DFT results

| compound | symmetry | system | theory | remark | result |
|---|---|---|---|---|---|
| B27 TiSi(010) surface | - | t_film = 5.4 Å | DFT-PBEsol | - | mean NN distance 2.431 Å; z_max − z_min of the slab's atomic positions 3.857 Å; minimum atomic pair distance r_min 2.361 Å |
| Li₂Sn₅ | #127 | - | DFT-PBE | doubtful | electronic density of states near the Fermi level (within about 0.4 eV) 0.342 states/eV per atom |
| InGaSb₂(100) surface | #31 | t_film = 8.9 Å | PBE+D3 | - | EA 3.7 eV |
| CaMgF4 | Cmmm | (010) surface, 14.3 Å film | HSE06@PBE | - | calculated lowest direct bandgap 8.035 eV |
| BN | #42 | - | rev-vdW-DF2 | - | lattice parameter along the a axis 2.512 Å; unit-cell parameter b 6.555 Å; lattice parameter c 4.344 Å |
| CrPtTe2 | P-3m1 | - | DFT-PBEsol | - | lattice parameter along the a axis 4.183 Å; lattice parameter c 5.571 Å; crystal density 9.881 g/cm^3; mean NN distance 2.764 Å; minimum atomic pair distance r_min 2.757 Å |
| MgZnSi2O6 | R3 | - | DFT-PBE | - | static relative permittivity 16 |
| Ti2CoAuGe2 | Pmn21 | - | DFT-PBEsol | - | B_0 168 GPa |
| 3R-TaSe₂ | - | free-standing 2D crystal, number of layers: 2 | PBE+D3(BJ) | - | mean NN distance 2.598 Å; out-of-plane distance between the outermost atoms 9.665 Å; mean interlayer distance 6.296 Å |
| Na2Se2S | Cmc21 | - | r2SCAN+rVV10 | - | cell volume per atom 23 A^3/atom |
| alpha-Ta₂C | - | substitutional Mo impurity at the Ta site, 1/18 substitution | DFT-PBE | doubtful: it includes the strain energy of another functional's geometry | substitution energy E_sub 0.8 eV |
| Na₆SiTe(11-20) surface | #187 | t_film = 5.3 Å | DFT-PBE | doubtful: the gap is so narrow that the bands may be crossed or inverted | calculated lowest direct bandgap 0.240 eV |